DFT results

- monoclinic CoAg4Sn (space group C2/m, monoclinic): r2SCAN volume 17.4 Å³ per atom
- monoclinic InTaO4 (space group P21/c, monoclinic): PBEsol highest zone-centre vibration of the computed cell 836.1 cm⁻¹
- trigonal RbPtO6I (space group P312, trigonal), +0.8% (11-20) biaxial strain: PBEsol static dielectric constant 7.4
- trigonal CoBi2O6 (space group P-31m, trigonal), +0.8% [0001] uniaxial strain: PBEsol magnetic moment 0.31 μB per atom